* ZnBaTe2O7 [No. 40], neutral vacant O site (Vac_O), Wyckoff position 4b (0.25, 0.48, 0.97), in the O-rich limit: r²SCAN formation energy without structural relaxation 3.45 eV, Δμ_tot 0.0 μB
* marcasite iron(II) disulfide [No. 58], neutral vacant S site (Vac_S), sulfur-rich environment: r²SCAN formation energy without structural relaxation 3.57 eV, Δμ_tot 0.0 μB
* InPt5Si [No. 123], neutral vacant Si site (Vac_Si), silicon-rich environment: r²SCAN formation energy without structural relaxation 4.76 eV, Δμ_tot 0.0 μB
* zirconium carbosulfide MAX phase, neutral vacant S site (Vac_S), sulfur-rich environment: r²SCAN formation energy without structural relaxation 4.71 eV, Δμ_tot 0.0 μB
* Pd3NiSi4 [No. 11], neutral vacant Ni site (Vac_Ni), nickel-rich environment: r²SCAN formation energy without structural relaxation 2.09 eV, Δμ_tot 0.0 μB
* RhMgF6 [No. 148], neutral vacant Rh site (Vac_Rh), rhodium-rich environment: r²SCAN (remark: ends as Mg on Rh's site beside a vacancy of Mg) formation energy without structural relaxation 12.94 eV, Δμ_tot 1 μB
* AlIn3As4 [No. 215], neutral vacant As site (Vac_As), arsenic-rich environment: r2SCAN+rVV10 formation energy without structural relaxation 3.43 eV
* La5Si2P2 [No. 64], neutral vacant La site (Vac_La), 4a position, fractional coordinates 0, 0, 0, lanthanum-rich environment: r2SCAN+rVV10 formation energy without structural relaxation 2.35 eV, Δμ_tot -0.6 μB
* BaSn [Cmcm], neutral Ba vacancy, Ba-rich: r²SCAN formation energy without structural relaxation 2.48 eV
* ZnSrF4 [No. 88], neutral vacant F site (Vac_F), fluorine-rich environment: r²SCAN formation energy without structural relaxation 6.05 eV, Δμ_tot 1 μB